Computed values

Formula	Space group	System	Functional	Maximum host-atom displacement [angstrom]
hexagonal La2O3	P-3m1	neutral lanthanum self-interstitial, 30-atom cell	PBEsol	0.288
TaSi2	Fddd	neutral boron interstitial defect, 36-atom cell	PBE	0.328
MgCoO2	Pc	neutral magnesium self-interstitial, 32-atom cell	PBEsol	2.861
anti-ReO3 Cu3N	-	neutral fluorine interstitial defect, 32-atom cell	r²SCAN	0.031
InAlO3	R32	neutral O vacancy (next to 2 Al), 40-atom cell	PBEsol	0.255
ordered In0.5Al0.5Te	R-3m	neutral indium self-interstitial, 28-atom cell	PBE	0.496
ceria (CeO2)	Fm-3m	neutral O interstitial, 24-atom cell	PBE	0.184
Hf2TiSe6	C2/m	neutral Se interstitial, 27-atom cell	r²SCAN+D3(BJ)	1.197
Be	P63/mmc	neutral nitrogen interstitial defect, 36-atom cell	PBE	0.264
InBP2	R3m	neutral P vacancy (4-fold site), 28-atom cell	PBEsol	0.417
ordered CdTe0.5S0.5	P-4m2	neutral tellurium self-interstitial, 32-atom cell	PBE	1.373
cubic Ti2C	-	neutral oxygen interstitial defect, 24-atom cell	PBE	0.050
marcasite FeS2	Pnnm	neutral H interstitial, 48-atom cell	r²SCAN	0.088
Li3AlGa2S3Se3	Cm	neutral aluminum self-interstitial, 36-atom cell	rVV10	0.501
Sb4SSeTe4	P1	neutral selenium self-interstitial, 30-atom cell	PBE+D3(BJ)	1.359
Ga2NAs	P3m1	neutral vacancy on the gallium sublattice (4-fold site), 36-atom cell	PBEsol	0.448
InGa2AlSb4	P1	neutral gallium self-interstitial, 32-atom cell	r²SCAN	0.204
TaNbC2	P3m1	neutral H interstitial, 36-atom cell	PBE	0.069
Co3S4	I41/amd	neutral cobalt self-interstitial, 28-atom cell	PBEsol	0.403
Sn3GeS4Se4	P-3m1	neutral germanium self-interstitial, 36-atom cell	r²SCAN+D3(BJ)	0.206
ordered Ga0.4Al0.6	Immm	neutral hydrogen interstitial defect, 35-atom cell	PBEsol	0.166
NaMnO2	P-1	neutral Li interstitial, 24-atom cell	PBEsol	0.359
InAlN2	Cm	neutral H interstitial, under +1% of biaxial strain in the (10-10) plane (on the ordered crystal's own axes), 32-atom cell	PBEsol	0.226
TiAl2	Cmmm	neutral C interstitial, 36-atom cell	PBEsol	0.088